At the HISS level, near-interface oxygen vacancy in a-HfO2/a-In3GaZn2O8 (site in the amorphous In3GaZn2O8 film, 1.7 Å off interface 1, bonds to 1 gallium, 2 indium and 1 zinc) (remark: one site in one model; a metastable level in HSE06; the glass itself may hold the carrier; a nearby site is lower; a lower state of another sort isn't counted; a lower structure may be missing; the same calculation in HSE06 missed its lab check) shows a (+2/+1) charge transition level above the VBM of amorphous In3GaZn2O8 of 2.79 eV.